amorphous InGaZnO4 generated with a cooling rate of 270 K/ps, O atom (bonded to 3 In and 1 Ga; 3.13 Å from the defect) at an O vacancy holding two H (charge 0; as two H on metals; the missing O was bonded to 2 In, 1 Ga and 1 Zn; nearest metals Ga at 1.8 Å, In at 2.2 Å, In at 2.3 Å, Zn at 2.3 Å and In at 3.6 Å) / LAK on r2SCAN geometries (remark: such values missed their lab check; a learned potential made the glass) / ¹⁷O NMR quadrupolar coupling parameter C_Q: 1.91 MHz